With r2SCAN, we obtain for Cl diffusion along the coincidence interface of Rh(111) with TiN(001) (matched at 16:11 surface cells, rotated by 4.3°, TiN strained by 2.4% and -0.8%) (remark: this method missed its lab check; an idealized interface) an excess energy of Cl on a substitutional site over the most favorable Cl configuration there of 0.00 eV and a relative stability of the Cl_Rh–V_Rh pair (energy above the most stable Cl state there) of 0.02 eV.